Computed values

## Ba2 Pt1 Sn3 (space group Pmm2)
r2SCAN meta-GGA results
intraband plasma frequency: 2.64 eV
RMS Fermi velocity: 4.45 ×10⁵ m/s
ρ·λ: 33.2 ×10⁻¹⁶ Ω m²
min. plasma freq.: 2.04 eV
plasma frequency along the direction where it is highest: 3.26 eV
ρ0λ along the best axis: 24.3 ×10⁻¹⁶ Ω m²

## Ga5 Hf3 (space group Cmcm)
r2SCAN meta-GGA results
intraband plasma frequency: 3.31 eV
RMS Fermi velocity: 4.59 ×10⁵ m/s
ρ·λ: 22.0 ×10⁻¹⁶ Ω m²
min. plasma freq.: 3.16 eV
plasma frequency along the direction where it is highest: 3.58 eV
ρ0λ along the best axis: 19.7 ×10⁻¹⁶ Ω m²